Calculated properties

At the r2SCAN+rVV10 level, cubic MoAg2O4 in Fd-3m, cubic (face: (3 1 1)) shows a γ_(311) for the most stable termination of 0.80 J m⁻² and a work function Φ of the (311) surface (lowest-energy termination) of 4.76 eV. According to r2SCAN, spinel Ni2GeO4 (face: (3 1 1)) has a γ_(311) for the most stable termination of 1.74 J m⁻².